- ordered CaSn2Se1.5S1.5 in P2/m, superlattice with 1/1 periodicity: PET-MAD-S 1.6 (machine-learned potential) G_VRH 30.24 GPa, E_Hill 76.47 GPa, Poisson's ratio (Hill) 0.264, longitudinal acoustic velocity (polycrystalline average) 4.462 km/s, speed of sound (shear waves, polycrystal) 2.526 km/s, Θ_D (elastic) 282.6 K
- GaSe, sheet: r²SCAN+D3(BJ) heat of formation -0.63 eV/atom
- ZrTiNi4 in Cmmm: r2SCAN mean density of states in a window of roughly ±0.4 eV centred on E_F 0.866 states/eV per atom
- SnZnS2, isolated sheet, two stacked monolayers, same orientation, sulfur over hollow sites: TASK mean density of states in a window of roughly ±0.2 eV centred on E_F 0.217 states/eV per atom